gallium zinc oxide (amorphous, 5 Ga per 1 Zn), O atom (bonded to 3 Ga at 1.86 to 1.94 Å), defect-free, quenched sample 5 | r2SCAN meta-GGA (remark: such values missed their lab check; a learned potential made the glass) | ¹⁷O quadrupole coupling C_Q (eQV_zz/h): 5.23 MHz | quadrupole asymmetry parameter η: 0.82
gallium zinc oxide (amorphous, 1 Ga per 1 Zn), Zn atom (bonded to 4 O; 3.50 Å from the defect) at interstitial H (charge -1; as H on metal; nearest metals Zn at 1.6 Å, Zn at 2.0 Å, Zn at 3.2 Å, Ga at 3.2 Å and Zn at 3.5 Å) | r2SCAN meta-GGA (remark: such values missed their lab check; a learned potential made the glass; usually not the lowest form at this charge) | ⁶⁷Zn NMR quadrupolar coupling parameter C_Q: 29.2 MHz | quadrupole asymmetry parameter η: 0.69
SiH3SiH2SiH2 adsorbed on Co/Si-terminated CoSi(100) precovered with 3.4 CH2CHCH2 per nm², 1.17 nm² cell | optB88-vdW//rev-vdW-DF2 (remark: the same calculation in rev-vdW-DF2 missed its lab check on clean surfaces; the layer rearranges into a higher form than its reference, and a lower one may exist; an adsorbate has partly split; an adsorbed state may be short-lived) | adsorption energy relative to that on the clean surface (positive = destabilized): 2.06 eV
HfZrO4 (space group Pc), vacancy of O next to interstitial H, on the O site with 1 Hf + 2 Zr neighbours at a mean 2.11 Å, net spin 1 μB at charge -2 and 0 μB at charge -3 | DD-r²SCAN (remark: such values missed their lab check) | energy released on relaxing charge state -2 from the equilibrium geometry of charge state -3 to its own: 1.06 eV | S_HR in charge state -2, from the geometry of charge state -3: 38 | effective phonon energy at charge -2, -2/-3 configuration coordinate: 22 meV | energy released on relaxing charge state -3 from the equilibrium geometry of charge state -2 to its own: 0.81 eV | S_HR in charge state -3, from the geometry of charge state -2: 29 | effective phonon energy at charge -3, -2/-3 configuration coordinate: 21 meV
In-Ga-Zn oxide (amorphous, 5:1:6 metal atomic ratio), O atom (neighbours Zn at 1.90 Å (which has 3 O), Zn at 1.95 Å (4 O), Zn at 1.98 Å (4 O), Zn at 2.09 Å (4 O); 2.61 Å from the defect) at an O vacancy (charge +2; the missing O was bonded to 2 In and 2 Zn; nearest metals Zn at 2.1 Å, In at 2.2 Å, In at 2.6 Å, Zn at 2.8 Å and Zn at 3.1 Å) | HSE06 on r²SCAN geometries (remark: such values missed their lab check; a learned potential made the glass) | ¹⁷O quadrupole coupling C_Q (eQV_zz/h): -2.27 MHz | quadrupole asymmetry parameter η: 0.05
glassy Ta₃N₅, reaction Ta-N + NH3 → Ta-NH2 + H-N of one molecule with one Ta-N bond, at one 2.06 Å bond picked as typical, with the attacked Ta bonded to 5 N, and the leaving N to 4 Ta at angles of 100°, 112° and 134° to the bond | r²SCAN+rVV10 (remark: this method missed its lab check on reaction energies; a learned potential made the glass; other bonds change too; the search is unsure in glasses with a metal; the attacked bond doesn't fully break) | Gibbs free energy of reaction at 25 °C with each gas at 1 bar: 2.06 eV | Gibbs free energy of reaction at 400 °C with each gas at 1 bar: 2.73 eV | Gibbs free energy of reaction at 900 °C with each gas at 1 bar: 3.59 eV
Hf₀.₅Zr₀.₅O₂ + 3.12 at.% Ba (cation basis), orthorhombic Pbca, antipolar, with 1.56% of O sites empty to balance the dopant charge, clamped to the polar phase's (001) plane at +2% biaxial strain, in its own lowest orientation, one quasi-random Zr16Hf15BaO63 cell | DFT (PBEsol) (remark: not checked against measurements) | shortest lattice parameter of the pseudocubic cell: 4.945 Å | intermediate-length cell edge in the pseudocubic setting: 5.138 Å | longest pseudocubic lattice parameter: 5.368 Å
indium zinc oxide (amorphous, 1 In per 1 Zn), In atom (bonded to 4 O; 2.97 Å from the defect) at an O vacancy holding one H (charge +1; as H on metal; the missing O was bonded to 2 In and 2 Zn; nearest metals Zn at 1.9 Å, In at 2.1 Å, Zn at 2.6 Å, In at 3.0 Å and In at 3.6 Å) | r2SCAN meta-GGA (remark: not checked against measurements; a learned potential made the glass; without the cell's charged background, about 0.2 eV higher per unit of positive charge; with the core hole its sign may differ) | initial-state In 1s core-level binding energy shift relative to the In average in the defect-free film: 0.63 eV | initial-state chemical shift of the In 1s XPS binding energy from the same atom's defect-free value: 0.22 eV